Calculated properties

CaSc2Pt3 [#123], (101) surface plane, t_film = 12.4 Å | r2SCAN | surface formation energy: 1.59 J m-2